DFT results

* ZrMoCl4 (P2/m): DFT-LDA (remark: doubtful: it includes the strain energy of another functional's geometry) formation enthalpy -1.40 eV atom⁻¹
* VWMo2Si8 (I-4m2): SCAN (remark: doubtful: it includes the strain energy of another functional's geometry) formation enthalpy -0.38 eV atom⁻¹
* W4Ag3 (Fmm2): SevenNet-l3i5 (machine-learned potential) formation enthalpy 0.41 eV atom⁻¹
* ordered CoGe0.5Si0.5 (P21/m): optB86b-vdW formation enthalpy -0.37 eV atom⁻¹